DFT results

formula	system	functional	remark	result
adsorbed Si3H8 → adsorbed SiH3SiHSiH3 + adsorbed H on Co/Si-terminated CoSi(100) bearing 3.2 Me-amd ligands per nm²	1.56 nm² cell, Me-amd: N,N'-dimethylacetamidinate	harmonic transition-state theory on r2SCAN+rVV10//rev-vdW-DF2	the same calculation in rev-vdW-DF2 missed its lab check on clean surfaces' barriers; the layer rearranges into a lower form than its reference; the layer has a lower arrangement that the search missed; the barrier may be far too high, as the path may not begin at the reactant's lowest pose; the slab's lower magnetic state isn't used	log10(k_rev/s⁻¹) at 300 °C, per site at unit coverages 8.4
aqueous conversion of [Ce(C3H2O4)(OH)(H2O)4]⁺ (distorted pentagonal bipyramidal, singlet, ligand bound by 2 carboxyl O) to [Ce(C3H3O4)(OH)2(H2O)5]⁺ (dodecahedral, singlet, ligand bound by 1 carboxyl O, protonated at carboxyl O)	balanced by liquid water; ligand, in any protonation state: malonate	ωB97M-V/SMD//B3LYP-D4 with no outer waters	not checked against measurements	standard Gibbs free energy change at 25 °C 20.3 kJ/mol
gas-phase dissociative ionization e⁻ + PdCp2 → PdCp⁺ + Cp + 2 e⁻	-	PBE0-D3(BJ)//ωB97X-D3(BJ)	not checked against measurements; a ground state's spin is unsure	thermochemical threshold Eth(0 K) 9.32 eV
the aqueous cleavage of the B-N bond of B(NH2)(OH)-NHB(NH2)2 (a cluster model of boron nitride) by water (helped by H3PO4)	3 further explicit waters, etchant at 1 mol/L, associative path	LC-ωPBE-D3(BJ)/SMD//B3LYP-D4	this method missed its lab check; in ωB97M-V/SMD it lies below a neighboring minimum, so is no barrier from that side	Gibbs free energy of the second transition state (H transfer) relative to the separated reactants at 25 °C -15.1 kJ/mol
*NH3 → *NH2 + *H on CH2CHCHCH2*-precovered Mo(110), 1.8 CH2CHCHCH2* nm⁻²	1.12 nm² cell	RPBE//rev-vdW-DF2	not checked against measurements; the layer has a lower arrangement that the search missed	surface reaction energy ΔE, each adsorbate in its own cell -0.88 eV
β-Si3N4(0001) surface with 6.0 NH2/nm² and 6.0 NH/nm²	reaction N-H* + N-ZnEt* → (N)2Zn* + C2H6 (later ligand exchange; following N-H* + ZnEt2 → N-ZnEt* + C2H6; the grafted Zn is bonded to one N and one NH2 of the surface), 1.50 nm² cell	r2SCAN+rVV10	charges from the smooth valence density	AIM charge of the reacting N atom in the transition structure -1.67 e; AIM charge of the reacting H atom in the transition structure 0.34 e; AIM charge of the reacting Zn atom in the transition structure 1.13 e; AIM charge of the reacting C atom in the transition structure -0.30 e
the transition state of the gas-phase protolysis SiH2Cl2 + HBr → SiH2BrCl + HCl	singlet path	ωB97X-D3(BJ)	-	incipient H–Cl bond distance 1.35 Å; MBO(H···Cl) for the bond being formed 0.78
bimolecular oxidative-addition reaction between Mo(CH2CHCHCH2)2(g) and Si2H6(g) producing Mo(CH2CHCHCH2)2(SiH3)2(g)	-	r2SCAN-D4//ωB97X-D3(BJ)	the same calculation in ωB97M-V missed its lab check on transition metals' reaction enthalpies; a species has a lower, rearranged form; the bond is only partly broken in the product	enthalpy change from reactants to products at 298 K -134.3 kJ/mol
Al(CH3CH(CH2)CH3)I2 adsorbed on Al/Cu-terminated η2-CuAl(001) (axes b < c < a)	-	detailed balance with unit sticking on rev-vdW-DF2	this method missed its lab check on binding energies	log10(k_des/s⁻¹) at 200 °C -7.5; log10(k_des/s⁻¹) at 300 °C -3.0; log10(k_des/s⁻¹) at 400 °C 0.0
single gold adatom at the B-type step edge, with its triangular microfacet, on zinc (0001)	-	transition-state theory on r2SCAN+rVV10	this method missed its lab check on barriers; the adatom is metastable, as it's lower once it enters or rearranges the surface; only a scale, as the barrier is under 3 kT	Γ_hop per path on the terrace at 25 °C 3.6e+11 s⁻¹; Γ_hop per path on the terrace at 100 °C 4.6e+11 s⁻¹; Γ_hop per path on the terrace at 250 °C 6.2e+11 s⁻¹; Γ_hop per path on the terrace at 400 °C 7.3e+11 s⁻¹
Al(EtCp)Cl2 adsorbed on Al-terminated NiAl(100)	-	RPBE//rev-vdW-DF2	the same calculation in rev-vdW-DF2 missed its lab check on binding energies; an adsorbate's ring lies on the surface, and has nearly left its metal	ΔG_ads (harmonic approximation, 200 °C, 10 Pa) -0.23 eV; ΔG_ads (harmonic approximation, 300 °C, 10 Pa) 0.06 eV; ΔG_ads (harmonic approximation, 400 °C, 10 Pa) 0.36 eV
the reaction AlH(CH3)2* → Al(CH3)2* + H* on Al-terminated Al3Ti(110) precovered with 6.4 I per nm²	1.4 nm² cell	rev-vdW-DF2	this method missed its lab check on clean surfaces' barriers; the layer has a lower arrangement that the search missed; the barrier may be far too high, as the path may not begin at the reactant's lowest pose; counts from the reactant's rearranged layer; the top may be too high, as its layer is in a higher form than the reactant's; any barrier to entering the layer is left out	transition-state energy relative to the gas-phase reactant -0.62 eV